{"compound": "monoclinic Li2ScBiS4", "space_group": "No. 12", "system": "(010)-oriented surface, 7.6 Å thin film", "method": "DFT (LDA)", "remark": "doubtful: it includes the strain energy of another functional's geometry", "surface energy [J/m²]": 0.78}
{"compound": "orthorhombic IrNiGaBi", "space_group": "No. 31", "system": "(100)-oriented surface, 7.8 Å thin film", "method": "PET-OMat-S (machine-learned potential)", "surface energy [J/m²]": 0.80}
{"compound": "dhcp lanthanum", "space_group": "No. 194", "system": "(0001)-oriented surface, 21.2 Å thin film", "method": "AM05", "surface energy [J/m²]": 0.86}
{"compound": "orthorhombic FeMoAs2", "space_group": "No. 31", "system": "(100)-oriented surface, 10.0 Å thin film", "method": "DFT-r2SCAN", "remark": "doubtful: it includes the strain energy of another functional's geometry", "surface energy [J/m²]": 1.44}
{"compound": "D019 MoCo3", "space_group": "No. 194", "system": "(0001)-oriented surface, 8.2 Å thin film", "method": "MACE-MPA-0 (machine-learned potential)", "surface energy [J/m²]": 2.51}
{"compound": "hexagonal silver arsenide", "space_group": "No. 194", "system": "(0001)-oriented surface, 9.6 Å thin film", "method": "DFT-r2SCAN", "remark": "doubtful: it includes the strain energy of another functional's geometry", "surface energy [J/m²]": 0.72}
{"compound": "orthorhombic KNaLi2Te2", "space_group": "No. 51", "system": "(110)-oriented surface, 7.0 Å thin film", "method": "PBE+D3(BJ)", "remark": "doubtful: it includes the strain energy of another functional's geometry", "surface energy [J/m²]": 0.52}
{"compound": "orthorhombic In2GaP3", "space_group": "No. 44", "system": "(010)-oriented surface, 12.1 Å thin film", "method": "WC", "remark": "doubtful: it includes the strain energy of another functional's geometry", "surface energy [J/m²]": 0.72}
{"compound": "chalcopyrite copper indium diselenide", "space_group": "No. 122", "system": "(110)-oriented surface, 8.3 Å thin film", "method": "DFT-PBEsol", "remark": "doubtful: it includes the strain energy of another functional's geometry", "surface energy [J/m²]": 0.41}
{"compound": "orthorhombic Hg2ZnSeTe2", "space_group": "No. 44", "system": "(100)-oriented surface, 4.4 Å thin film", "method": "PET-MAD-S 1.6 (machine-learned potential)", "surface energy [J/m²]": 0.20}
{"compound": "Ga3PAsSb", "space_group": "Imm2", "system": "(100) surface, 8.2 Å film", "method": "DFT-PBE", "surface energy [J/m²]": 0.52}
{"compound": "dhcp cobalt", "system": "(0001)-oriented surface, 9.9 Å thin film", "observed": "Co (phase not stated): mean surface energy = 2.282 J/m² (high temperature, printed temperature unit doubtful)", "method": "DFT-r2SCAN", "remark": "doubtful: it includes the strain energy of another functional's geometry", "surface energy [J/m²]": 2.27}
{"compound": "cubic gallium phosphide", "system": "(110)-oriented surface, 9.6 Å thin film", "observed": "surface energy = 1.9 J/m² (zinc-blende, (110) face)", "method": "MS2", "remark": "doubtful: it includes the strain energy of another functional's geometry", "surface energy [J/m²]": 0.89}
{"compound": "GeSiO4", "space_group": "P2/c", "system": "(001) surface, 7.0 Å film", "method": "DFT-PBE", "surface energy [J/m²]": 1.32}
{"compound": "orthorhombic zirconium cobalt hydride", "space_group": "No. 63", "system": "(100)-oriented surface, 5.3 Å thin film", "method": "DFT-PBE", "remark": "doubtful: it includes the strain energy of another functional's geometry", "surface energy [J/m²]": 1.83}
{"compound": "monoclinic Zn5S3Te2", "space_group": "No. 5", "system": "(100)-oriented surface, 8.9 Å thin film", "method": "DFT-PBE", "remark": "doubtful: it includes the strain energy of another functional's geometry", "surface energy [J/m²]": 0.72}
{"compound": "monoclinic Na3Ag2Cl5", "space_group": "No. 12", "system": "(100)-oriented surface, 11.5 Å thin film", "method": "SevenNet-l3i5+D3(BJ) (machine-learned potential)", "surface energy [J/m²]": 0.59}
{"compound": "tetragonal Fe2CoMn", "space_group": "No. 123", "system": "(110)-oriented surface, 7.8 Å thin film", "method": "MEAM (force field)", "surface energy [J/m²]": 2.04}
{"compound": "Pt2GeSi", "space_group": "Pmc21", "system": "(010) surface, 12.2 Å film", "method": "DFT-PBE", "surface energy [J/m²]": 1.61}
{"compound": "monoclinic SnGeS2", "space_group": "No. 8", "system": "(010)-oriented surface, 7.9 Å thin film", "method": "DFT (LDA)", "remark": "doubtful: it includes the strain energy of another functional's geometry", "surface energy [J/m²]": 0.36}
{"compound": "orthorhombic Cu2NiSn", "space_group": "No. 63", "system": "(001)-oriented surface, 8.6 Å thin film", "method": "MACE-MPA-0 (machine-learned potential)", "surface energy [J/m²]": 0.96}
{"compound": "rhombohedral InAlO3", "space_group": "No. 161", "system": "(11-20)-oriented surface, 7.7 Å thin film", "method": "MACE-MPA-0+D3(BJ) (machine-learned potential)", "surface energy [J/m²]": 1.59}
{"compound": "Sc2O3", "space_group": "C2/m", "system": "(100) surface, 22.6 Å film", "method": "DFT-PBEsol", "surface energy [J/m²]": 1.05}
{"compound": "alpha-magnesium hydride", "space_group": "No. 136", "system": "(100)-oriented surface, 13.5 Å thin film", "method": "r2SCAN+D3(BJ)", "remark": "doubtful: it includes the strain energy of another functional's geometry", "surface energy [J/m²]": 0.79}
{"compound": "GaAlSb2", "space_group": "Cm", "system": "(010) surface, 11.0 Å film", "method": "DFT (LDA)", "remark": "doubtful: it includes the strain energy of another functional's geometry", "surface energy [J/m²]": 0.69}
{"compound": "orthorhombic IrCoNiCu", "space_group": "No. 25", "system": "(110)-oriented surface, 6.4 Å thin film", "method": "PET-OMat-S (machine-learned potential)", "surface energy [J/m²]": 1.92}
{"compound": "hexagonal RbSrCO3F", "space_group": "No. 187", "system": "(11-20)-oriented surface, 5.3 Å thin film", "method": "DFT-PBEsol", "surface energy [J/m²]": 0.44}
{"compound": "SrAlGe", "space_group": "P-6m2", "system": "(11-20) surface, 12.9 Å film", "method": "DFT-r2SCAN", "surface energy [J/m²]": 0.84}
{"compound": "CuAu-type NiPt", "system": "(110)-oriented surface, 9.5 Å thin film", "method": "PET-OMat-S (machine-learned potential)", "surface energy [J/m²]": 2.13}
{"compound": "trigonal MgCd2ZnO4", "space_group": "No. 156", "system": "(11-20)-oriented surface, 8.5 Å thin film", "method": "DFT (LDA)", "remark": "doubtful: it includes the strain energy of another functional's geometry", "surface energy [J/m²]": 1.15}
{"compound": "tetragonal BaMg2Pb2", "space_group": "No. 129", "system": "(100)-oriented surface, 9.9 Å thin film", "method": "DFT-PBEsol", "surface energy [J/m²]": 0.64}
{"compound": "body-centered cubic tungsten", "system": "(110)-oriented surface, 13.4 Å thin film", "observed": "W (Im-3m): mean surface energy = 2.9 J/m² (crystal-vapor)", "method": "spline MEAM (force field)", "surface energy [J/m²]": 2.92}